DFT results

HSE06 on r2SCAN geometries predicts that an O atom (bonded to 2 Ga and 2 Zn; to 1 Ga and 3 Zn without the defect; 2.36 Å from the defect) at interstitial H (charge -1; as H on metal; nearest metals Ga at 1.7 Å, Zn at 1.7 Å, Zn at 2.8 Å, Ga at 3.1 Å and Zn at 3.2 Å) in amorphous-phase InGaZnO₄ (remark: such values missed their lab check; a learned potential made the glass; usually not the lowest form at this charge) has a C_Q (e²qQ/h) of ¹⁷O of -2.10 MHz.